Computed values

DD-PBE0 on HSE06 geometries gives Fe replacing Ge in rutile germanium dioxide (charge +1, spin 3/2, about D2h symmetry, nucleus: Ge with 6 O at 1.86 to 1.90 Å, 2.89 Å from the atom with the most spin, mean of 2 alike) (remark: the isotropic part lacks core polarization) an isotropic ⁷³Ge hyperfine constant of -4.33 MHz and an anisotropic ⁷³Ge hyperfine coupling constant b (A∥ = a + 2b) of -0.31 MHz.
HSE gives a vanadium interstitial defect in diamond-cubic germanium (at the measured lattice, charge +2, spin 3/2, about Td symmetry, nucleus: Ge with 4 Ge at 2.45 to 2.52 Å and 1 V at 2.86 Å, 2.86 Å from the atom with the most spin, mean of 6 alike) (remark: the isotropic part lacks core polarization) an isotropic ⁷³Ge hyperfine constant of 0.08 MHz and an anisotropic ⁷³Ge hyperfine coupling constant b (A∥ = a + 2b) of -1.06 MHz.